Yb2MgS4 [Fd-3m] by r2SCAN (remark: the magnetic order is undecided) -> magnetic moment 0.00 μB per atom
Ho7S8 [Fm-3m] by r2SCAN (remark: 4f moments left out) -> magnetic moment 0.00 μB per atom
La2Ni2In [P4/mbm, tetragonal] by r2SCAN -> magnetic moment 0.00 μB per atom
Sc5Ag3 [P4/mmm, tetragonal] by r2SCAN (remark: the magnetic order is undecided) -> magnetic moment 0.00 μB per atom
KAg3Zn2 [Cmcm, orthorhombic] by r2SCAN -> magnetic moment 0.00 μB per atom
orthorhombic WF6 by r2SCAN+rVV10 -> magnetic moment 0.00 μB per atom
Sc4C2S [Cmcm, orthorhombic] by r2SCAN -> magnetic moment 0.00 μB per atom
BaLuCuS3 [Cmcm, orthorhombic] by r2SCAN -> magnetic moment 0.00 μB per atom